compound & symmetry & theory & max. thickness-shear k² [%] & highest transverse thin-film piezoelectric coefficient e_31,f [C m⁻²] & maximum harvesting FOM (e_31,f)²/(ε_0ε_r) [GPa] \\
\hline
MnNd4OSe6 & P63mc, no. 186 & r2SCAN and PBEsol+U & 3.8 & 0.51 & 1.2 \\
NbBiCa2O6 & Cmc21, no. 36 & DFT-r2SCAN & 3.4 & 0.48 & 1.8 \\
ZnMnAl4Se8 & P-4 & r2SCAN+rVV10 and HSE06 & 0.6 & 0.14 & 0.26 \\
Ga2MnTeSe3 & P1, no. 1 & r2SCAN+rVV10 and PBEsol+U & 0.5 & 0.14 & 0.21 \\
Mg4Te3Se & P-4m2 & r2SCAN+rVV10 and r2SCAN & 2.4 & 0.19 & 0.6 \\
Sr2Ti6O11N2 & Cm & DFT-r2SCAN & 2.2 & 0.92 & 2.9 \\
BaNdCuO2(BO3) & P4bm & r2SCAN and HSE06 & 3.4 & 0.36 & 0.8 \\
wurtzite CoO & P63mc & r2SCAN+U and HSE06 & 6.8 & 0.76 & 7.7 \\
Al3GaP4 & P-43m, no. 215 & DFT-r2SCAN & 0.0 & 0.03 & 0 \\
W2CrSe2S4 & R3m, no. 160 & PBEsol+U & 1.5 & 0.52 & 0.73 \\
FeTiO3 & Cc & r2SCAN+U and HSE06 & 30.1 & 2.46 & 21.2 \\
AlZnSbTe & R3m, no. 160 & r2SCAN+rVV10 and r2SCAN & 0.2 & 0.11 & 0.1 \\